{"formula": "Ca2LaPt2PdPb3", "sg": "Amm2", "xc": "DFT-PBEsol", "mass density [g/cc]": 10.61, "average nearest-neighbor distance [Å]": 2.929, "cell parameter a [Å]": 4.050, "b [Å]": 13.21, "lattice constant c [Å]": 7.822}